{"compound": "InAl3P4 (indium aluminum phosphide)", "space_group": "#215", "system": "F_{P}, ordered phase of the alloy", "method": "HSE06", "r_min(F–Al), charge state q = +2 [Å]": 1.92, "off-centre displacement of the F atom at charge +2 [Å]": 0.85, "r_min(F–Al), charge state q = 0 [Å]": 1.88, "off-centre displacement of the F atom at charge 0 [Å]": 1.26}